First-principles data

formula, system, functional, remark, base-10 logarithm of the barrier-crossing rate constant in s⁻¹ at 400 °C, base-10 logarithm of the barrier-crossing rate constant in s⁻¹ at 600 °C, base-10 logarithm of the barrier-crossing rate constant in s⁻¹ at 800 °C, base-10 logarithm of the barrier-crossing rate constant in s⁻¹ at 1000 °C
"biaxially strained H-covered Si(001)-(2×1), ε = +1.5%", "reaction H* + H* → H2(g) (recombinative desorption) with one atom from each of two neighbouring top atoms that aren't dimerised (SiH-H and SiH-H), 2.44 nm² supercell", transition-state theory on RPBE//r2SCAN+rVV10, r2SCAN+rVV10 missed its lab check on barriers; a lower path may exist, -3.7, 0.7, 3.5, 5.4